Calculated properties

When tricopper arsenide in No. 223 is calculated with LDA, the calculated electronic band gap is 0.0 eV.